First-principles data

Formula  Space group  Theory  Remark  ω_max(Γ) [1/cm]
ZnPb  Pm-3m  DFT (PBE)  without LO-TO splitting  82